Task: estimate the DFT (LDA) result for a two-dimensional crystal of FeMnBr4 (uniaxial strain εyy = +2%, y in-plane and ⊥ shortest lattice vector).
Answer: vacuum work function 5.58 eV

Task: estimate the optB88-vdW result for a two-dimensional crystal of MoNbSe4.
Answer: vacuum work function 5.72 eV

Task: estimate the DFT (LDA) result for a two-dimensional crystal of Pd2SeTe (same cell size and shape as Mn2SeTe) (remark: doubtful).
Answer: vacuum work function 5.24 eV

Q: What does PBE+SOC give for a two-dimensional crystal of SnHfS2Se2 (uniaxial strain εyy = +1.5%, y in-plane and ⊥ shortest lattice vector) (remark: doubtful)?
A: The vacuum work function is 5.80 eV.

Q: What does MS2 give for a sheet of ZrTe2?
A: The vacuum work function is 5.01 eV.

Task: estimate the revPBE result for a two-dimensional crystal of NbSe2 (uniaxial strain εyy = +2.4%, y in-plane and ⊥ shortest lattice vector).
Answer: vacuum work function 5.47 eV

Q: What does revPBE give for a sheet of ZrRe2O8?
A: The vacuum work function is 5.04 eV.

Task: estimate the DFT (LDA) result for a two-dimensional crystal of Hf4Se3S3Te2 (remark: doubtful).
Answer: vacuum work function 5.40 eV

Q: What does DFT-PBEsol give for a two-dimensional crystal of GaSbSe3 (same cell size and shape as InSbSe3)?
A: The vacuum work function is 5.38 eV.

Task: estimate the r²SCAN+D3(BJ) result for a two-dimensional crystal of TiTe2.
Answer: vacuum work function 4.95 eV

Task: estimate the SCAN result for a two-dimensional crystal of Ti2GeO2 (same cell size and shape as V2GeO2).
Answer: vacuum work function 5.52 eV

Q: What does DFT (LDA) give for a two-dimensional crystal of TaW2S5Se (remark: doubtful)?
A: The vacuum work function is 5.73 eV.

Q: What does DFT-r2SCAN give for a two-dimensional crystal of Nb2Se3S (isotropic in-plane strain of +2.25%)?
A: The vacuum work function is 5.82 eV.

Task: estimate the DFT-PBEsol result for a sheet of GeSe2.
Answer: vacuum work function 5.54 eV

Q: What does DFT-PBEsol give for a two-dimensional crystal of SnTiSe4?
A: The vacuum work function is 5.75 eV.

Q: What does DFT-PBEsol give for a two-dimensional crystal of PtSTe (remark: doubtful)?
A: The vacuum work function is 4.03 eV.

Q: What does DFT (LDA) give for a sheet of PdTaNbSe6?
A: The vacuum work function is 5.35 eV.

Q: What does HSE03 give for a two-dimensional crystal of SnMoS4 (remark: doubtful: this k-mesh is coarse for a metal)?
A: The vacuum work function is 6.02 eV.

Q: What does DFT-PBEsol give for a two-dimensional crystal of GeSSe (remark: doubtful)?
A: The vacuum work function is 5.83 eV.

Task: estimate the DFT-PBEsol result for a sheet of TaS2 (+0.75% biaxial strain in its plane).
Answer: vacuum work function 5.11 eV

Task: estimate the DFT (LDA) result for a two-dimensional crystal of TiHf4Se10 (remark: doubtful).
Answer: vacuum work function 5.46 eV

Q: What does DFT-PBE give for a sheet of GeBiSbS4 (+3.2% biaxial strain in its plane) (remark: doubtful)?
A: The vacuum work function is 6.09 eV.

Q: What does DFT-PBEsol give for a two-dimensional crystal of Ti2S2Se?
A: The vacuum work function is 4.69 eV.

Task: estimate the DFT-HSE06 result for a two-dimensional crystal of FeMnP2O6 (remark: doubtful: this k-mesh is coarse for a metal).
Answer: vacuum work function 5.90 eV

Q: What does WC give for a sheet of MoTe2 (+0.8% biaxial strain in its plane)?
A: The vacuum work function is 4.63 eV.

Q: What does DFT-r2SCAN give for a two-dimensional crystal of MoWTe4?
A: The vacuum work function is 4.54 eV.

Q: What does DFT-PBEsol give for a two-dimensional crystal of VAsI (remark: doubtful)?
A: The vacuum work function is 4.51 eV.

Task: estimate the DFT-PBEsol result for a two-dimensional crystal of CoSb2Se4.
Answer: vacuum work function 4.45 eV

Task: estimate the DFT (LDA) result for a sheet of HfTaSe4 (-1% biaxial strain in its plane).
Answer: vacuum work function 5.14 eV

Q: What does DFT-PBEsol give for a sheet of Ta2PdSe6 (-0.8% uniaxial strain in its plane, at right angles to a shortest lattice vector)?
A: The vacuum work function is 5.13 eV.

Task: estimate the DFT-PBEsol result for a two-dimensional crystal of PtVSe4 (same cell size and shape as ZrPtSe4).
Answer: vacuum work function 5.38 eV

Q: What does DFT-PBE give for a two-dimensional crystal of ReMoS4 (isotropic in-plane strain of -0.75%)?
A: The vacuum work function is 4.47 eV.